| Compound | Case | Functional | Remark | Result |
|---|---|---|---|---|
| (2×1) phase of Br-covered Si(001) | neutral Ga atom on Si's site, 2.36 nm² supercell | r²SCAN+rVV10 | this method missed its lab check | segregation energy from the ninth to the sixth atomic layer, negative if favourable -0.02 eV; ΔE_seg (ninth layer to top layer, Br of that site removed as ½ Br2), negative if favourable 1.14 eV |
| hydrogen-covered silicon (001)-2×1 surface with its in-plane lattice parameter changed by +3.0% | neutral Bi atom on Si's site, 2.51 nm² supercell | rev-vdW-DF2//r²SCAN+rVV10 | r2SCAN+rVV10 missed its lab check | segregation energy from the ninth to the sixth atomic layer, negative if favourable -0.02 eV; ΔE_seg (ninth layer to top layer, H of that site removed as ½ H2), negative if favourable -1.46 eV |
| clean silicon(001)-2×1 with its top two layers of germanium | neutral S atom on Si's site, 2.36 nm² supercell | HSE06-D3(BJ)//r²SCAN+rVV10 | r2SCAN+rVV10 missed its lab check; includes a rearrangement of the surface; its electronic state is in doubt; may include the trapping of the dopant's carrier; the dopant has lost some of that site's bonds | segregation energy from the ninth to the sixth atomic layer, negative if favourable -0.28 eV |
| (2×1) phase of H-covered Ge(001) | neutral Al atom on Ge's site, 1.28 nm² supercell | HSE06-D3(BJ)//r²SCAN+rVV10 | r2SCAN+rVV10 missed its lab check | segregation energy from the ninth to the sixth atomic layer, negative if favourable 0.01 eV; ΔE_seg (ninth layer to top layer, H of that site removed as ½ H2), negative if favourable 0.09 eV |